Computed values

crystal & symmetry & functional & remark & result \\
\hline
V$_5$Ga$_3$O$_{12}$ & No. 24 & r²SCAN+U & - & formation energy -2.38 eV/atom \\
gadolinium vanadate & No. 141 & HSE & the magnetic order is undecided & largest atomic moment 6.89 μB; magnetisation 0.00 T; lead of parallel spins over the best other order -1 meV per magnetic atom \\
Ba3B14 & P4/mmm & r²SCAN+rVV10 & - & bulk modulus 86 GPa \\
Pt$_5$Si$_3$ & No. 55 & r²SCAN & - & bulk modulus 190 GPa \\
(0001)-oriented Ag$_2$TeCl$_6$ surface & No. 148 & the study of adsorption in HSE06 (starting from r²SCAN+rVV10's structures) & - & adsorption energy of CO by HSE06 -0.02 eV \\
Bi$_{16}$AgLu$_{15}$O$_{48}$ & No. 1 & r²SCANh & - & calculated band gap 2.62 eV \\
(1 1 1)-oriented GaCuPt$_2$ surface & No. 123 & RPBE & on (111), nearest to Pt & barrier to splitting gaseous H2 in RPBE 0.28 eV; transition-state energy for splitting H2 in RPBE 0.28 eV; energy of H2's fragments side by side in RPBE -0.39 eV \\
AlMnSi & No. 129 & r²SCAN & - & density 4.37 g/cm³; energy above competing phases 40 meV/atom; cohesive energy 4.11 eV/atom; states at Fermi level 0.30 per eV per atom \\